- triclinic Ag4Bi2Sb2Se7Te (space group P1), middle pair: PBEsol (remark: doubtful: the reference from which the result counts may be unsound) interaction energy of the pair (negative for attraction) 0.009 eV
- monoclinic scandium tungsten silicide (Sc7WSi16) (space group C2), middle pair: r²SCAN+SOC (remark: doubtful: it includes the strain energy of another functional's geometry) interaction energy of the pair (negative for attraction) 0.178 eV
- tetragonal Hf8AgAu7In8 intermetallic (space group P-4m2), far pair: PET-OMAD-S (machine-learned potential) interaction energy of the pair (negative for attraction) -0.005 eV
- RuNi3InSi7 (space group P1), close pair: HSE06 (remark: doubtful: it includes the strain energy of another functional's geometry) interaction energy of the pair (negative for attraction) -0.220 eV
- orthorhombic Ca10InHg5 intermetallic (space group Cmme), far pair: PET-OMat-S (machine-learned potential) interaction energy of the pair (negative for attraction) 0.012 eV
- Cd9SnSe8 (space group Cm), middle pair: r²SCAN+D3(BJ)-ATM (remark: doubtful: it includes the strain energy of another functional's geometry) interaction energy of the pair (negative for attraction) -0.470 eV
- triclinic lithium lead cadmium telluride (LiPb5Cd2Te8) (space group P1), close pair: PET-MAD-S 1.6 (machine-learned potential) interaction energy of the pair (negative for attraction) 0.405 eV
- triclinic Hg3Mg2SbTe6Zn2 (space group P1), middle pair: optB88-vdW (remark: doubtful: it includes the strain energy of another functional's geometry) interaction energy of the pair (negative for attraction) 0.164 eV
- Pb6SnPTe6 (space group P1), far pair: MS0 (remark: doubtful: it includes the strain energy of another functional's geometry) interaction energy of the pair (negative for attraction) 0.104 eV
- triclinic N8NbO4Si7 (space group P1), close pair: BEEF-vdW (remark: doubtful: it includes the strain energy of another functional's geometry) interaction energy of the pair (negative for attraction) -1.069 eV
- orthorhombic Zr10AlSn5 intermetallic (space group Amm2), far pair: HSEsol (remark: doubtful: it includes the strain energy of another functional's geometry) interaction energy of the pair (negative for attraction) 0.022 eV
- trigonal Al4B7GaP12 (space group P3m1), far pair: optB86b-vdW (remark: doubtful: it includes the strain energy of another functional's geometry) interaction energy of the pair (negative for attraction) -0.617 eV
- triclinic Ba2O6SSi2Zn (space group P1), close pair: PBEsol+D3 (remark: doubtful: it includes the strain energy of another functional's geometry) interaction energy of the pair (negative for attraction) 0.661 eV
- triclinic Al4BaS6Se (space group P1), middle pair: PBEsol (remark: doubtful: the reference from which the result counts may be unsound) interaction energy of the pair (negative for attraction) -0.017 eV
- monoclinic Al2Mg4N7SeTa2 (space group Cc), middle pair: CHGNet 0.3.0 (machine-learned potential) interaction energy of the pair (negative for attraction) -0.270 eV
- triclinic GaGe10Si6Sn7 (space group P1), middle pair: SOGGA (remark: doubtful: it includes the strain energy of another functional's geometry) interaction energy of the pair (negative for attraction) 0.137 eV
- Ir2W2PO9 (space group Pm), middle pair: vdW-DF3-opt2 (remark: doubtful: it includes the strain energy of another functional's geometry) interaction energy of the pair (negative for attraction) -0.685 eV
- In2B25P27 (space group R3m), far pair: AM05 (remark: doubtful: it includes the strain energy of another functional's geometry) interaction energy of the pair (negative for attraction) -0.892 eV
- Cd7BiSe8 (space group P-4m2), far pair: HSE06 (remark: doubtful: it includes the strain energy of another functional's geometry) interaction energy of the pair (negative for attraction) 0.012 eV
- Ba4BO7 (space group P1), middle pair: PBEsol interaction energy of the pair (negative for attraction) -0.854 eV
- K9Ba9Sb8Te (space group P1), middle pair: r²SCAN+rVV10 interaction energy of the pair (negative for attraction) 0.122 eV
- triclinic As3Cd6P9Si5Sn (space group P1), close pair: HISS (remark: doubtful: it includes the strain energy of another functional's geometry) interaction energy of the pair (negative for attraction) 0.033 eV
- trigonal Al3As5Ga6Sb3Te (space group P3), far pair: r²SCAN+D3(BJ)-ATM interaction energy of the pair (negative for attraction) -0.007 eV
- triclinic magnesium gold carbide (Mg7AuC12) (space group P1), close pair: HSE06 (remark: doubtful: it includes the strain energy of another functional's geometry) interaction energy of the pair (negative for attraction) -0.640 eV